DFT results

Q: What does r2SCAN give for Ag3PO4 (R3c)?
A: The electron effective mass m* is 0.55 m_e.

Q: What does r2SCAN give for Tl5SbO5 (Cmc21)?
A: The electron effective mass m* is 0.87 m_e.